Calculated properties

compound  system  method  remark  result
dried a-SiO2 with strained, exposed Si atoms and 1.4 free OH groups per nm²  Si atom (bonded to 3 O and C, and to O of the surface) of intact adsorbed Si(nPr)(OMe)3, adsorbed at a surface density of 0.69 × 10¹⁴ per cm²  r²SCAN on r²SCAN+rVV10 geometries  one small patch, and a learned potential made the glass; the surface is metastable, as it has a lower form  Bader charge of Si (ground state) 3.08 e; Bader charge of Si (with the core hole, counting its charge) 2.84 e; adsorbate's gain of Bader electrons with the core hole (which overstates the charge transfer) 0.23
clean β-Si3N4(0001) slab  surface Si atom (bonded to 3 N, and to C of the adsorbate; 0.2 Å below the adsorbate-free surface's top heavy atom; Si-N 1.62 to 1.88 Å, Si-adsorbate C 1.92 Å) beside reacted SiMe3(NMe2) (split into C4H11NSi (on N and Si), H (on N) and CH3 (on Si)), adsorbed at a surface density of 0.67 × 10¹⁴ per cm²  r²SCAN on r²SCAN+rVV10 geometries  the surface is metastable, as it has a lower form; other products may be lower  Bader charge of Si (ground state) 2.96 e; Bader charge of Si (with the core hole, counting its charge) 2.58 e
silicon (100) surface (2×1) whose dimers each carry one hydrogen atom and one OH group, with all the groups on the same side of the row  Si atom (in C3H9Si; bonded to 3 C, and to O of the surface) of the adsorbed product of the step O-H* + SiMe3(NMe2) → O-SiMe3* + HNMe2, adsorbed at a surface density of 0.85 × 10¹⁴ per cm²  r²SCAN on r²SCAN+rVV10 geometries  the product may have lower forms  Bader charge of Si (ground state) 2.91 e; Bader charge of Si (with the core hole, counting its charge) 2.24 e; adsorbate's gain of Bader electrons with the core hole (which overstates the charge transfer) 0.22
uncovered (111) face of CoSi2 with a terminal silicon–cobalt–silicon trilayer  surface Si atom (bonded to 3 Co and 3 Si, and to C of the adsorbate; level with the adsorbate-free surface's top heavy atom) beside reacted ZnEt2 (split into C2H5Zn (on Co and Si) and C2H5 (on Si)), adsorbed at a surface density of 0.91 × 10¹⁴ per cm²  r²SCAN on r²SCAN+rVV10 geometries  other products may be lower  Bader charge of Si (ground state) 1.01 e; Bader charge of Si (with the core hole, counting its charge) -0.05 e